DFT results

We ran HSE06 (partly with r²SCAN force constants) + T-matrix and Boltzmann transport on the Al_C defect in cubic diamond (C) (charge +1, 2 unpaired electrons, no free-carrier scattering, 1e20 defects/cm³) (remark: the same calculation in r2SCAN missed its lab check on dopants that give free carriers; leaves out scattering by the defect's spin or reorientation; rough, as its spin state depends on the k-points) and found that its average phonon-defect relaxation rate 1/τ at 4 THz, mass mismatch only is 0.067 ns⁻¹, its average phonon-defect relaxation rate 1/τ at 6 THz, mass mismatch only is 0.39 ns⁻¹, its average phonon-defect relaxation rate 1/τ at 8 THz, mass mismatch only is 1.5 ns⁻¹, its average phonon-defect relaxation rate 1/τ at 12 THz, mass mismatch only is 16 ns⁻¹, its average phonon-defect relaxation rate 1/τ at 16 THz, mass mismatch only is 92 ns⁻¹ and its average phonon-defect relaxation rate 1/τ at 24 THz, mass mismatch only is 55 ns⁻¹. When a-HfO₂/a-InGa₃Zn₂O₈ interface with a nearby oxygen vacancy (2.5 Å into the amorphous InGa3Zn2O8 from interface 1, at a site bonded to 2 Ga + 1 In) is calculated with DFT-HSE06 (remark: one site in one model; this method missed its lab check), the isotropic In-115 hyperfine coupling constant of the atom with the largest spin density, charge state +1 is 7172.6 MHz. We ran DFT-HSE06 on Nb substitutional at the Pt site of freestanding single-layer 1T-PtSe₂ (remark: a charge is only barely stable; such values missed their lab check) and found that its (0/-1) CTL above the VBM is 1.94 eV, its (0/-1) CTL below the CBM is 0.04 eV and its charge-state transition energy E(0/-1) on the absolute vacuum scale is -4.19 eV. When Ru segregated to the coincidence interface between Cu(111) and C-terminated 3C-SiC(1̄1̄1̄) (most stable site, one solute atom per 0.72 nm², matched at 13:9 surface cells, rotated by 13.9°, SiC strained by -1.4% and -1.4%) is calculated with DFT-r2SCAN (remark: an idealized interface, with no sites tried inside the SiC), the distance between the ruthenium solute and its closest copper neighbor is 2.51 Å, the Ru solute charge from Bader analysis is -0.26 e, the μ_Hirshfeld(Ru solute) is 0.00 μ_B and the Voronoi cell volume of the Ru solute is 11.7 Å^3.